DFT results

* BaO3Ti in Amm2, [100]–[001] shear strain: +2.25%: HSE06+BSE binding energy of the lowest direct exciton 0.526 eV, energy of the lowest bright exciton 3.836 eV, refractive index at 589 nm with excitons 2.396 [experiment: unstrained BaO3Ti (orthorhombic, Amm2): refractive index = 2.395 (at 589 nm, least principal value)]
* MoO6Zn3 in R3: HSE06+BSE binding energy of the lowest direct exciton 0.388 eV, energy of the lowest bright exciton 2.851 eV, refractive index at 589 nm with excitons 2.488